r2SCAN run on ZrTi₂C (R3̄m) finished: ΔH_f = -0.5 eV per atom
r2SCAN run on CuMoO₄ (C2/m) finished: ΔH_f = -1.6 eV per atom; vs measured: CuMoO4 (P-1): formation enthalpy -225 kcal/mol (298 K)
HSE06 run on Ag₃VO₄ (P2₁/m) finished: ΔH_f = -1.1 eV per atom
r²SCAN+rVV10 run on Be₂(BO₃)(OH) (C2) finished: ΔH_f = -2.5 eV per atom
r²SCAN+U+rVV10 run on TiW2O7 (P21/c) finished: ΔH_f = -2.5 eV per atom
r2SCAN run on MgZrO₃ (R3c) finished: ΔH_f = -3.4 eV per atom
r²SCAN+rVV10 run on BiRhRuO₆ (Pc), treated as non-magnetic finished: ΔH_f = -1.1 eV per atom
r²SCAN+U run on Fe₂O(AsO₄) (C2/m) finished: ΔH_f = -1.6 eV per atom
r2SCAN run on NbMoSn₂ (Cmmm) finished: ΔH_f = 0.0 eV per atom
r2SCAN run on Cr₂ReC (R3̄m), treated as non-magnetic finished: ΔH_f = 0.1 eV per atom
r²SCAN+rVV10 run on RhGa₃P₂ (P3m1) finished: ΔH_f = -0.5 eV per atom
r²SCAN+rVV10 run on TiMnRuGa (F4̄3m) finished: ΔH_f = -0.5 eV per atom